DFT results

Task: estimate the RS-DDH result for tetragonal LaSnO2Br [#107].
Answer: calculated band gap 3.60 eV

Task: estimate the AM05 result for Mg4Zn2S3Te3 [P3m1].
Answer: orientationally averaged effective hole mass (harmonic average) 0.443 mₑ